First-principles data

Crystal  Symmetry  Case  lab value  Method  Remark  Surface formation energy [J m-2]
B1 magnesia (001)  -  8.5 Å film  surface energy 1.2 J/m² (rock-salt, (001) face)  r2SCAN  doubtful: it includes the strain energy of another functional's geometry  1.17
FeCoB₂ (010)  Amm2, no. 38  4.3 Å film  -  r²SCAN+rVV10  doubtful: it includes the strain energy of another functional's geometry  3.39
WMo (100)  Cmmm, no. 65  9.4 Å film  -  PBEsol  -  3.93
In₅GaP₆ (101̄0)  P31m, no. 157  6.2 Å film  -  PW91  doubtful: it includes the strain energy of another functional's geometry  0.59
Cd₃Hg₂S₄Se (112̄0)  R3m, no. 160  8.5 Å film  -  r2SCAN  doubtful: it includes the strain energy of another functional's geometry  0.33
Sc3Al  Pm-3m  (111) surface, 12.6 Å film  -  LDA  doubtful: it includes the strain energy of another functional's geometry  1.47
B₂NP (112̄0)  R3m, no. 160  10.1 Å film  -  LDA  -  0.76
cotunnite (lead dichloride)  -  (010) facet, 4.5 Å film  -  r2SCAN  -  0.11
GaAlAs2  Pmn21  (110) surface, 3.6 Å film  -  LDA  doubtful: it includes the strain energy of another functional's geometry  1.08
CoNiSi₂ (010)  Pmc2₁, no. 26  5.8 Å film  -  PBEsol  -  3.32
NaGaTe2  I4/mcm  (101) surface, 10.4 Å film  -  PET-OMat-S (machine-learned potential)  -  0.28
M'-lutetium tantalate (010)  P2/c, no. 13  10.8 Å film  -  r2SCAN  doubtful: it includes the strain energy of another functional's geometry  0.79
LiAg₂Cd (110)  Fm3̄m, no. 225  7.0 Å film  -  revPBE+D3(BJ)  doubtful: it includes the strain energy of another functional's geometry  1.33
NiPt (112̄0)  R3̄m, no. 166  6.7 Å film  -  MEAM (force field)  -  2.08
orthorhombic SrCuO₂ (001)  -  6.0 Å film  -  PBE  -  0.88
AgInAsI (112̄0)  R3m, no. 160  8.6 Å film  -  PBE  doubtful: it includes the strain energy of another functional's geometry  0.20
PtPdTe₄ (001)  P2₁/c, no. 14  13.3 Å film  -  r2SCAN  doubtful: it includes the strain energy of another functional's geometry  0.23
diaspore (HAlO₂)  Pnma, no. 62  (010) facet, 4.3 Å film  HAlO2 (boehmite, Cmcm): mean surface energy 0.5 J/m² (surface enthalpy)  PBEsol  -  1.79
β-Ge3N4  P63/m  (0001) surface, 4.6 Å film  -  PET-OMAD-S (machine-learned potential)  -  2.17
HfTiO4  Pmn21  (100) surface, 7.8 Å film  -  MACE-MPA-0 (machine-learned potential)  -  0.52
InGaNAs (112̄0)  R3m, no. 160  7.2 Å film  -  r2SCAN  -  -0.10
WCr2Si6  C222  (001) surface, 12.8 Å film  -  PBE  doubtful: it includes the strain energy of another functional's geometry  1.83
W₂MoGeSi₅ (010)  Cm, no. 8  6.8 Å film  -  r2SCAN  -  2.28
ZrTiN₂ (110)  P4/mmm, no. 123  8.9 Å film  -  rVV10  doubtful: it includes the strain energy of another functional's geometry  1.54